Relaxed structures from a DFT study of these cases:
- a Ge dangling bond (backed by two Ge and one O) with added Cl near the interface of Al2O3 on Ge(001)
- a Ge dangling bond (backed by two Ge and one O) near the interface of Al2O3 on Ge(001)

They can include metastable forms and reference structures, such as a clean host or a free molecule. Learned potentials proposed many of the starting structures, and made any amorphous part.

A periodic cell (Al52ClGe96H3O90, charge -1, net moment 1 μB), relaxed in r2SCAN:
242
Lattice="11.3521 0 0 0 11.3521 0 0.9681 0.4424 29.8057" pbc="T T T"
O 1.964 9.387 0.01
O 6.465 0.177 0.112
O 8.498 8.742 0.092
Ge 2.089 1.993 0.502
Ge 4.326 4.272 0.554
Ge 5.033 10.651 0.701
Ge 7.53 1.461 0.775
Ge 10.501 4.786 0.764
Ge 7.449 7.424 0.824
Ge 0.962 6.431 0.93
Ge 9.826 9.727 0.906
Ge 0.275 2.975 1.927
Ge 5.954 2.975 1.939
Ge 3.259 0.379 2.019
Ge 5.798 8.706 2.021
Ge 2.976 5.675 2.092
Ge 8.807 5.837 2.142
Ge 0.207 8.47 2.071
Ge 8.778 0.073 2.285
Ge 1.712 10.1 3.288
Ge 7.307 4.411 3.422
Ge 4.407 7.213 3.405
Ge 10.301 1.539 3.47
Ge 4.618 1.646 3.561
Ge 1.665 4.244 3.556
Ge 10.146 7.248 3.643
Ge 7.28 10.002 3.573
Ge 8.771 2.962 4.815
Ge 5.897 5.831 4.84
Ge 3.037 8.664 4.815
Ge 0.344 0.105 4.856
Ge 5.936 0.133 4.949
Ge 0.247 5.747 4.916
Ge 3.124 2.941 4.987
Ge 8.722 8.644 5.006
Ge 7.391 1.557 6.309
Ge 10.168 4.349 6.301
Ge 4.522 4.426 6.323
Ge 1.66 7.226 6.283
Ge 7.307 7.194 6.348
Ge 4.479 10.044 6.282
Ge 10.21 10.092 6.302
Ge 1.712 1.496 6.358
Ge 8.8 0.142 7.726
Ge 11.598 2.943 7.711
Ge 5.939 2.969 7.704
Ge 3.084 5.821 7.711
Ge 8.765 5.771 7.72
Ge 5.899 8.649 7.718
Ge 11.584 8.623 7.701
Ge 3.117 11.433 7.755
Ge 4.54 1.533 9.145
Ge 1.671 4.381 9.125
Ge 7.367 4.357 9.133
Ge 4.495 7.231 9.127
Ge 10.177 7.203 9.146
Ge 1.661 10.029 9.117
Ge 7.354 10.064 9.125
Ge 10.206 1.543 9.155
Ge 3.051 2.91 10.528
Ge 5.947 5.809 10.484
Ge 3.062 8.625 10.528
Ge 8.745 8.624 10.546
Ge 11.641 11.472 10.527
Ge 8.775 2.944 10.56
Ge 11.614 5.792 10.567
Ge 5.979 11.495 10.574
Ge 4.521 4.371 11.829
Ge 4.479 10.063 11.895
Ge 10.195 10.085 11.9
Ge 1.658 1.505 12.028
Ge 7.413 1.542 12.041
Ge 10.222 4.324 11.972
Ge 1.669 7.249 11.997
Ge 7.314 7.198 11.967
Ge 5.908 3.033 13.312
Ge 3.145 5.752 13.271
Ge 8.783 5.753 13.319
Ge 5.831 8.64 13.311
Ge 11.593 8.744 13.37
Ge 3.108 11.413 13.403
Ge 8.924 11.479 13.435
Ge 11.523 2.842 13.474
Ge 7.318 10.057 14.612
Ge 4.637 1.474 14.717
Ge 1.775 4.291 14.657
Ge 10.16 7.261 14.675
Ge 7.422 4.31 14.786
Ge 4.453 7.177 14.768
Ge 1.627 10.133 14.929
Ge 10.114 1.595 15.159
Ge 11.715 5.84 15.845
Ge 6.426 0.472 15.977
Ge 6.229 6.031 16.022
Ge 8.532 8.525 16.01
Ge 3.115 2.781 16.099
Ge 2.746 8.321 16.142
Ge 7.943 2.445 16.336
Ge 0.573 0.419 16.571
O 7.453 7.199 16.704
O 1.436 7.042 16.826
H 10.998 5.148 17.016
O 1.79 1.886 17.092
O 9.13 9.443 17.345
H 5.849 11.439 17.321
O 6.39 3.186 17.355
O 3.556 9.052 17.474
O 3.584 3.547 17.655
O 5.723 5.859 17.756
O 8.736 2.35 18.017
O 11.735 10.982 18.095
O 6.446 9.129 18.199
Al 5.25 4.217 18.422
Al 1.869 3.143 18.548
Al 1.017 6.768 18.592
Al 6.599 7.339 18.58
Al 4.75 9.109 18.694
O 1.721 5.1 18.821
Al 7.093 2.462 18.932
O 11.441 3.069 18.937
Al 8.427 9.338 18.96
O 5.815 1.317 19.132
O 1.333 8.319 19.214
O 10.781 6.216 19.33
O 8.159 7.569 19.405
Al 11.749 9.765 19.388
Al 9.894 2.23 19.493
O 5.066 7.656 19.636
O 6.67 4.003 19.701
O 10.113 9.137 19.823
O 4.393 4.666 19.928
O 4.47 10.393 19.877
O 7.778 10.676 19.91
Al 11.252 4.586 20.001
Al 6.078 11.253 20.005
O 2.479 2.999 20.219
O 8.143 1.948 20.302
Al 9.822 7.424 20.347
Al 2.727 4.933 20.35
O 10.252 0.703 20.508
O 9.833 3.752 20.653
O 1.374 10.693 20.711
O 2.993 6.574 21.112
Al 3.14 10.479 21.093
Al 5.741 4.397 21.161
Al 8.465 0.366 21.29
O 1.087 4.955 21.279
Al 4.552 7.519 21.36
Al 11.562 0.397 21.63
Al 8.483 3.151 21.58
O 5.691 6.108 21.719
O 11.212 7.364 21.738
O 6.417 11.649 21.743
Al 2.532 2.3 21.815
O 8.816 6.997 21.839
O 3.467 0.734 21.853
Al 1.435 6.59 21.958
O 4.954 3.024 22.12
O 6.266 8.532 22.088
O 3.588 9.051 22.065
O 0.87 1.869 22.333
O 7.375 4.268 22.314
Al 7.105 6.993 22.282
O 8.817 1.694 22.543
Al 5.082 1.116 22.588
O 8.504 10.37 22.599
Al 6.791 9.93 23.022
Al 10.089 7.1 23.079
O 11.246 10.86 23.132
O 2.628 3.253 23.347
O 1.77 6.602 23.606
O 5.189 10.689 23.637
Al 4.338 3.402 23.807
O 7.409 6.427 23.941
Al 4.003 9.196 23.861
Al 9.726 10.247 23.922
Al 0.878 2.72 24.06
Al 7.12 4.586 24.073
O 4.804 1.758 24.235
O 4.474 7.577 24.242
O 10.032 8.474 24.171
Al 8.844 1.864 24.255
O 10.419 5.809 24.293
O 10.273 2.93 24.398
O 5.291 4.785 24.443
O 7.318 2.759 24.539
Al 1.015 10.925 24.53
O 2.514 9.969 24.611
O 7.25 9.086 24.703
Al 0.828 5.92 24.796
O 9.059 11.591 24.936
O 1.306 1.248 25.027
O 0.93 4.209 25.187
Al 7.707 7.433 25.345
Al 5.008 11.72 25.292
Al 9.911 4.407 25.403
Al 4.882 6.365 25.384
O 8.139 4.703 25.641
O 11.226 10.096 25.606
Al 10.772 8.287 25.942
O 4.817 9.775 25.867
O 6.639 11.607 25.962
O 12.141 7.107 26.112
Al 6.534 9.833 26.164
O 3.598 0.502 26.316
Al 7.201 3.237 26.301
O 6.32 7.03 26.448
O 9.095 7.621 26.404
Al 3.103 10.07 26.352
Al 8.369 11.673 26.649
O 3.798 5.808 26.702
Al 2.132 1.452 26.764
O 2.773 3.12 26.757
O 8.403 2.131 26.907
O 5.647 3.506 26.936
Al 0.971 3.848 27.012
O 10.432 4.002 27.026
O 2.93 8.516 27.189
Al 2.214 6.731 27.347
O 7.932 9.916 27.279
O 1.67 10.923 27.312
Al 4.082 4.084 27.395
Al 11.225 10.607 27.449
O 9.932 0.409 27.52
O 11.928 2.144 27.475
Al 10.103 2.278 27.732
O 10.723 8.925 27.675
O 1.527 5.213 27.878
Al 9.004 8.642 27.948
Al 6.318 6.975 28.277
Cl 5.202 11.087 28.494
Al 3.636 8.573 28.841
O 7.974 7.478 28.888
O 2.59 1.348 29.018
O 6.098 5.419 29.002
O 5.271 8.121 28.974
O 2.588 7.167 29.122
Al 2.019 11.066 29.094
H 10.897 4.99 29.191
O 4.049 3.726 29.348
O 11.635 10.905 29.337
O 9.588 2.571 29.418

A periodic cell (Al52ClGe96H3O90, charge -2), relaxed in r2SCAN:
242
Lattice="11.3521 0 0 0 11.3521 0 0.9681 0.4424 29.8057" pbc="T T T"
O 8.589 8.755 0.079
Ge 4.434 4.259 0.441
Ge 2.159 2.023 0.541
O 6.744 11.191 0.516
Ge 5.04 10.672 0.701
Ge 7.599 1.411 0.826
Ge 10.652 4.879 0.785
Ge 1.126 6.566 0.817
Ge 7.537 7.441 0.814
Ge 9.926 9.736 0.892
Ge 5.96 2.916 1.899
Ge 0.359 3.017 1.928
Ge 3.265 0.336 2.048
Ge 3.109 5.722 1.971
Ge 5.83 8.676 1.966
Ge 8.878 5.837 2.115
Ge 0.264 8.477 2.105
Ge 8.928 0.102 2.31
Ge 1.76 10.094 3.334
Ge 7.356 4.379 3.361
Ge 4.485 7.203 3.383
Ge 10.416 1.588 3.496
Ge 1.774 4.313 3.489
Ge 7.35 10.011 3.506
Ge 4.645 1.627 3.562
Ge 10.2 7.234 3.642
Ge 8.813 2.954 4.791
Ge 5.964 5.809 4.805
Ge 3.098 8.631 4.804
Ge 0.409 0.119 4.879
Ge 6.004 0.124 4.918
Ge 0.328 5.754 4.898
Ge 3.175 2.977 4.956
Ge 8.769 8.659 4.977
Ge 7.439 1.559 6.294
Ge 4.582 4.429 6.31
Ge 10.22 4.354 6.268
Ge 1.717 7.23 6.288
Ge 7.363 7.19 6.316
Ge 4.537 10.039 6.256
Ge 10.254 10.103 6.294
Ge 1.78 1.524 6.354
Ge 8.835 0.142 7.715
Ge 0.285 2.947 7.699
Ge 5.979 2.963 7.687
Ge 3.13 5.809 7.7
Ge 8.818 5.774 7.699
Ge 0.273 8.625 7.684
Ge 5.945 8.639 7.696
Ge 3.178 11.439 7.737
Ge 4.587 1.539 9.142
Ge 10.24 1.546 9.143
Ge 1.712 4.383 9.117
Ge 7.404 4.36 9.111
Ge 4.534 7.227 9.112
Ge 10.219 7.21 9.134
Ge 1.698 10.041 9.096
Ge 7.391 10.062 9.112
Ge 3.074 2.897 10.515
Ge 8.802 2.947 10.547
Ge 5.979 5.803 10.473
Ge 3.092 8.625 10.507
Ge 8.773 8.618 10.53
Ge 11.671 11.473 10.518
Ge 11.644 5.788 10.551
Ge 6.01 11.487 10.561
Ge 4.544 4.366 11.817
Ge 4.501 10.064 11.882
Ge 10.213 10.089 11.89
Ge 1.681 1.508 12.026
Ge 7.433 1.541 12.028
Ge 10.245 4.331 11.962
Ge 7.341 7.199 11.958
Ge 1.691 7.251 11.98
Ge 5.921 3.024 13.308
Ge 3.158 5.748 13.258
Ge 8.799 5.749 13.312
Ge 5.842 8.631 13.293
Ge 11.61 8.742 13.357
Ge 3.118 11.401 13.388
Ge 8.931 11.481 13.43
Ge 11.521 2.831 13.46
Ge 1.771 4.286 14.634
Ge 7.315 10.058 14.6
Ge 4.634 1.465 14.711
Ge 10.17 7.27 14.668
Ge 7.456 4.287 14.781
Ge 4.458 7.183 14.755
Ge 1.642 10.127 14.923
Ge 10.113 1.598 15.163
Ge 11.713 5.832 15.827
Ge 6.409 0.457 15.982
Ge 6.246 6.023 15.964
Ge 8.541 8.546 16.002
Ge 3.084 2.763 16.078
Ge 2.747 8.315 16.147
Ge 7.939 2.411 16.349
Ge 0.554 0.4 16.556
O 7.448 7.209 16.67
O 1.428 7.023 16.829
H 10.991 5.138 16.996
O 1.76 1.874 17.088
H 5.839 11.435 17.337
O 6.359 3.118 17.364
O 9.1 9.461 17.359
O 3.549 9.083 17.472
O 3.559 3.532 17.625
O 5.753 5.83 17.699
O 8.697 2.308 18.052
O 11.702 10.971 18.086
O 6.473 9.138 18.175
Al 5.233 4.203 18.361
Al 1.84 3.12 18.545
Al 6.596 7.325 18.504
Al 0.968 6.739 18.575
Al 4.778 9.158 18.659
O 1.662 5.068 18.811
Al 7.038 2.412 18.955
O 11.41 3.036 18.965
Al 8.337 9.352 18.957
O 5.753 1.298 19.233
O 1.26 8.294 19.21
O 10.733 6.187 19.322
O 8.126 7.558 19.376
Al 11.692 9.755 19.373
Al 9.86 2.209 19.507
O 5.057 7.663 19.551
O 6.615 3.96 19.707
O 4.36 4.766 19.796
O 10.051 9.149 19.821
O 4.457 10.382 19.897
Al 11.208 4.56 20.011
O 7.704 10.653 20.005
O 2.49 2.995 20.202
Al 6.02 11.287 20.184
O 8.093 1.881 20.33
Al 2.706 4.907 20.314
Al 9.776 7.421 20.303
O 10.26 0.688 20.526
O 9.767 3.729 20.656
O 1.36 10.691 20.674
Al 5.622 4.432 21.099
O 2.959 6.556 21.065
Al 3.098 10.47 21.058
Al 4.521 7.489 21.235
O 1.057 4.951 21.279
Al 8.538 11.664 21.313
Al 11.623 0.447 21.618
Al 8.4 3.119 21.575
O 5.653 6.126 21.675
O 11.174 7.377 21.699
O 8.782 6.973 21.798
Al 2.731 2.39 21.851
Al 1.399 6.605 21.904
O 3.455 0.65 21.983
O 4.556 3.317 22.027
O 3.509 8.982 21.974
O 6.279 11.516 21.959
O 6.253 8.516 22.073
Al 7.075 6.981 22.25
O 0.971 1.899 22.295
O 7.264 4.224 22.304
O 8.831 1.669 22.538
O 8.506 10.334 22.634
Al 4.918 0.598 23.022
Al 10.046 7.113 23.033
Al 6.765 9.868 23.079
O 11.286 10.886 23.119
O 2.581 3.256 23.479
O 1.736 6.711 23.564
Al 3.85 9.068 23.733
Al 4.308 3.476 23.779
O 5.109 10.373 23.821
O 7.408 6.452 23.922
Al 9.771 10.252 23.913
Al 0.897 2.71 24.022
Al 7.126 4.6 24.064
O 10.022 8.473 24.147
O 4.862 1.846 24.245
Al 8.895 1.846 24.244
O 10.398 5.808 24.213
O 10.314 2.915 24.386
O 4.451 7.606 24.355
O 7.416 2.785 24.52
O 5.315 4.796 24.48
Al 1.055 10.923 24.529
O 2.59 10.024 24.607
Al 12.147 5.95 24.714
O 7.154 9.121 24.797
O 9.09 11.577 24.942
O 1.31 1.247 25.015
O 0.867 4.261 25.166
Al 7.663 7.476 25.347
Al 9.96 4.416 25.366
Al 4.917 6.354 25.415
O 8.179 4.732 25.638
O 11.262 10.072 25.577
Al 10.738 8.289 25.922
Al 5.21 1.47 25.986
O 6.63 11.731 26
O 12.039 7.02 26.116
Al 6.436 9.993 26.225
O 3.713 0.62 26.337
Al 7.337 3.252 26.278
Al 3.257 10.187 26.336
O 6.362 6.891 26.441
O 9.061 7.677 26.383
O 2.75 3.133 26.648
Al 2.125 1.469 26.712
O 5.679 3.013 26.692
O 3.769 5.916 26.686
Al 8.434 11.67 26.656
O 8.525 2.133 26.864
O 4.895 9.646 26.909
Al 0.904 3.863 26.95
O 10.44 4.065 27.032
O 2.772 8.554 26.955
O 1.734 11.018 27.23
Al 2.156 6.887 27.268
O 7.922 9.992 27.294
O 11.927 2.178 27.436
Al 11.312 10.58 27.446
O 10.006 11.732 27.542
Al 3.439 4.402 27.593
O 10.735 8.92 27.64
Al 10.141 2.262 27.748
O 1.758 5.142 27.832
Al 9.005 8.706 27.937
Al 6.449 6.847 28.256
Al 3.936 8.676 28.404
Cl 5.538 0.994 28.733
O 6.33 5.22 28.865
O 8.053 7.484 28.875
O 2.522 1.455 29.046
O 2.588 7.38 28.972
O 5.303 7.837 29.013
Al 2.188 11.109 29.014
H 11.034 5.038 29.22
O 3.993 3.878 29.279
O 11.823 10.772 29.298
O 9.574 2.542 29.399
O 3.422 10.023 29.406

A periodic cell (Al52ClGe96H3O90), relaxed in HSE06:
242
Lattice="11.3521 0 0 0 11.3521 0 0.9681 0.4424 29.8057" pbc="T T T"
O 8.556 8.728 0.106
Ge 4.365 4.236 0.501
Ge 2.046 1.972 0.615
O 6.656 11.212 0.578
Ge 4.97 10.662 0.726
Ge 7.554 1.409 0.812
Ge 10.62 4.884 0.793
Ge 1.098 6.565 0.829
Ge 7.494 7.43 0.8
Ge 9.886 9.714 0.88
Ge 5.948 2.922 1.922
Ge 0.33 3.07 2.017
Ge 3.071 5.735 2.004
Ge 5.805 8.685 1.975
Ge 3.261 0.365 2.115
Ge 8.851 5.857 2.131
Ge 0.236 8.481 2.104
Ge 8.898 0.1 2.282
Ge 1.719 10.104 3.332
Ge 7.339 4.391 3.381
Ge 4.46 7.216 3.397
Ge 10.369 1.576 3.503
Ge 1.765 4.343 3.545
Ge 7.331 10.019 3.501
Ge 4.645 1.656 3.604
Ge 10.182 7.244 3.654
Ge 8.813 2.982 4.821
Ge 5.952 5.834 4.823
Ge 3.097 8.675 4.82
Ge 0.388 0.136 4.896
Ge 6.005 0.134 4.932
Ge 0.311 5.779 4.925
Ge 3.168 2.995 4.994
Ge 8.752 8.674 4.981
Ge 7.43 1.569 6.308
Ge 10.22 4.373 6.294
Ge 4.576 4.453 6.332
Ge 7.356 7.208 6.328
Ge 1.702 7.256 6.296
Ge 4.538 10.063 6.274
Ge 10.235 10.11 6.302
Ge 1.766 1.535 6.364
Ge 8.84 0.165 7.737
Ge 0.286 2.965 7.713
Ge 5.99 2.992 7.71
Ge 8.814 5.796 7.709
Ge 3.135 5.853 7.721
Ge 0.272 8.658 7.71
Ge 5.947 8.659 7.708
Ge 3.174 11.46 7.744
Ge 4.583 1.553 9.145
Ge 1.711 4.403 9.123
Ge 7.418 4.383 9.129
Ge 10.214 7.225 9.144
Ge 4.543 7.26 9.134
Ge 1.709 10.064 9.111
Ge 7.389 10.077 9.123
Ge 10.244 1.572 9.158
Ge 3.098 2.938 10.535
Ge 5.994 5.832 10.484
Ge 3.099 8.651 10.526
Ge 11.683 11.5 10.521
Ge 6.022 0.164 10.575
Ge 8.81 2.97 10.564
Ge 11.655 5.817 10.566
Ge 8.788 8.649 10.555
Ge 4.568 4.398 11.834
Ge 4.515 10.085 11.891
Ge 10.236 10.118 11.896
Ge 1.693 1.525 12.024
Ge 7.448 1.564 12.042
Ge 10.259 4.349 11.97
Ge 7.354 7.214 11.975
Ge 1.702 7.275 11.994
Ge 5.939 3.046 13.319
Ge 3.178 5.777 13.265
Ge 8.834 5.781 13.336
Ge 5.869 8.668 13.314
Ge 11.626 8.772 13.363
Ge 3.147 11.435 13.404
Ge 8.963 11.514 13.43
Ge 11.554 2.862 13.47
Ge 1.801 4.31 14.643
Ge 7.36 10.092 14.603
Ge 4.654 1.498 14.729
Ge 10.194 7.311 14.691
Ge 7.455 4.327 14.78
Ge 4.475 7.206 14.759
Ge 1.651 10.153 14.921
Ge 10.132 1.62 15.159
Ge 11.772 5.889 15.833
Ge 6.458 0.498 15.974
Ge 6.265 6.06 15.988
Ge 8.555 8.575 16.03
Ge 3.104 2.787 16.099
Ge 2.779 8.356 16.155
Ge 7.933 2.478 16.363
Ge 0.578 0.434 16.556
O 7.463 7.243 16.664
O 1.509 7.059 16.816
H 11.048 5.212 17.012
O 1.767 1.902 17.074
O 6.368 3.136 17.358
O 9.1 9.493 17.376
H 5.957 11.52 17.368
O 3.591 9.126 17.456
O 3.575 3.543 17.634
O 5.786 5.844 17.71
O 8.7 2.335 18.036
O 11.708 10.983 18.062
O 6.477 9.147 18.191
Al 5.246 4.218 18.38
Al 6.6 7.346 18.537
Al 1.836 3.142 18.558
Al 0.988 6.748 18.579
Al 4.785 9.169 18.676
O 1.68 5.08 18.794
Al 7.04 2.4 18.954
O 11.405 3.054 18.959
Al 8.354 9.357 18.98
O 5.786 1.248 19.186
O 1.259 8.317 19.17
O 10.748 6.197 19.317
O 8.139 7.565 19.38
Al 11.694 9.771 19.363
Al 9.86 2.219 19.515
O 5.055 7.67 19.556
O 6.588 3.932 19.712
O 4.358 4.778 19.801
O 10.063 9.15 19.825
O 4.456 10.383 19.913
Al 11.197 4.568 20.013
O 7.711 10.647 20.025
O 2.486 3.002 20.205
Al 6.027 11.274 20.195
O 8.104 1.877 20.318
Al 2.705 4.913 20.315
Al 9.787 7.423 20.317
O 10.265 0.691 20.524
O 9.758 3.731 20.653
O 1.358 10.687 20.67
Al 5.61 4.424 21.111
O 2.947 6.561 21.067
Al 3.094 10.462 21.07
Al 4.518 7.486 21.243
O 1.057 4.947 21.263
Al 8.549 11.658 21.316
Al 11.621 0.434 21.622
Al 8.393 3.112 21.575
O 5.647 6.12 21.675
O 11.164 7.354 21.705
O 8.774 6.969 21.805
Al 2.716 2.385 21.855
Al 1.391 6.589 21.914
O 3.441 0.644 21.987
O 4.536 3.315 22.03
O 3.505 8.974 21.986
O 6.257 11.502 21.966
O 6.235 8.497 22.087
O 0.962 1.888 22.296
O 7.248 4.211 22.299
Al 7.067 6.968 22.26
O 8.823 1.664 22.533
O 8.49 10.324 22.636
Al 4.897 0.578 23.028
Al 10.037 7.088 23.043
Al 6.749 9.856 23.079
O 11.276 10.864 23.117
O 2.566 3.236 23.487
O 1.709 6.675 23.574
Al 3.845 9.044 23.745
Al 4.291 3.455 23.779
O 5.097 10.357 23.832
O 7.386 6.425 23.927
Al 9.757 10.229 23.904
Al 0.881 2.69 24.021
Al 7.103 4.578 24.062
O 10.014 8.453 24.15
O 4.837 1.825 24.25
Al 8.882 1.827 24.244
O 10.382 5.784 24.228
O 10.301 2.896 24.388
O 4.416 7.583 24.397
O 7.391 2.759 24.498
O 5.292 4.768 24.497
Al 1.039 10.889 24.526
O 2.576 9.995 24.617
Al 12.127 5.919 24.728
O 7.123 9.093 24.8
O 9.073 11.55 24.931
O 1.291 1.218 25.004
O 0.861 4.232 25.184
Al 7.619 7.447 25.35
Al 9.933 4.387 25.372
Al 4.88 6.318 25.439
O 8.152 4.694 25.635
O 11.249 10.043 25.581
Al 10.714 8.255 25.916
Al 5.182 1.439 25.984
O 6.603 11.703 26.012
O 12.025 6.991 26.132
Al 6.4 9.967 26.218
O 3.681 0.597 26.346
Al 7.313 3.206 26.252
Al 3.23 10.159 26.34
O 9.029 7.637 26.371
O 6.328 6.863 26.461
Al 8.411 11.634 26.635
Al 2.082 1.438 26.677
O 5.674 2.957 26.718
O 2.725 3.094 26.716
O 3.747 5.871 26.734
O 8.517 2.098 26.819
O 4.863 9.627 26.921
Al 0.878 3.833 26.962
O 10.418 4.038 27.039
O 2.744 8.534 26.99
O 1.703 10.998 27.236
Al 2.137 6.859 27.285
O 7.887 9.96 27.286
O 11.896 2.143 27.427
Al 11.273 10.549 27.43
O 9.97 11.7 27.544
O 10.681 8.893 27.633
Al 10.109 2.231 27.726
Al 3.392 4.368 27.658
O 1.724 5.111 27.873
Al 8.956 8.661 27.897
Al 6.388 6.831 28.272
Al 3.913 8.669 28.419
Cl 5.439 0.897 28.756
O 6.194 5.216 28.905
O 8.015 7.452 28.882
O 2.58 7.339 28.995
O 5.287 7.857 29.047
Al 2.139 11.06 29.01
O 2.409 1.403 29.163
H 11.001 4.978 29.244
O 11.78 10.712 29.288
O 9.498 2.524 29.368
O 3.908 3.79 29.414
O 3.372 9.992 29.444
